* DySi3O (R-3m): HSE06 (remark: 4f levels left out) calculated least direct gap 1.60 eV
* hexagonal V3SiC2 (P6_3/mmc): r²SCAN density 5.43 g/cm³, energy above competing phases 63 meV/atom, cohesive energy 6.22 eV/atom, states at Fermi level 0.64 per eV per atom
* As4S3 (P21/m): DD-r²SCANH with spin-orbit coupling excess of the least direct gap over the band gap by DD-r2SCANH 0.14 eV
* tetragonal Al3Co2Mn5V2 (I-4m2): r²SCAN shear modulus 89 GPa, Young's modulus 198 GPa
* NaCa2Y2AsS4 (C2/m): r²SCAN+rVV10 shear modulus 44 GPa, Young's modulus 107 GPa
* C14 MoBe2 (P63/mmc): PBEsol volume 10.2 Å³/atom
* monoclinic Zn6TlRb3O8 (P2_1), temperature: 300: Boltzmann equation in r²SCAN mean lattice thermal conductivity at 300 K by the Boltzmann equation in r2SCAN 1.29 W/(m K), lattice thermal conductivity in its worst direction at 300 K by the Boltzmann equation in r2SCAN 1.09 W/(m K), ratio of the best direction's lattice thermal conductivity to the worst's at 300 K by the Boltzmann equation in r2SCAN 1.48, mean width of the phonons, as a share of their frequency, in r2SCAN at 300 K 3.3 %, share of the lattice thermal conductivity that is tunnelling between modes in r2SCAN at 300 K 30 %
* HfMoN (P4/nmm): r²SCAN shear modulus 157 GPa, Young's modulus 395 GPa
* tetragonal Bi8Sn2CuCo9Zr10 (P-4): r²SCAN formation energy -0.43 eV/atom
* rhombohedral CeCaAs2 (R-3m), wavelength: 850, thickness: 1500, diameter: 20, bias: 2, gap: HSE06, bands: hse06: a photodiode's simulation (drift-diffusion, with HSE06's gap and carriers and r²SCAN's spectrum) photodiode bandwidth 0.11 GHz, quantum efficiency at 850 nm 3 %, bandwidth-efficiency product 0.00 GHz, saturation current density 30.2 A/cm²
* Cr3BN (Cmcm): r²SCAN formation energy -0.36 eV/atom
* BiTa3Se6 (P63/mcm): HSE06 (remark: without spin-orbit coupling) calculated band gap 0.23 eV